GW (G₀W₀@HSE06) run on SrO2 in Cmcm, +2.25% uniaxial strain along [001] finished: theoretical band gap = 5.8 eV
PBEsol run on TiCu4Al in Cmmm finished: longitudinal wave velocity of the polycrystalline aggregate = 5.686 km/s, isotropic aggregate VS = 2.864 km/s, Debye temperature from elastic constants = 411.9 K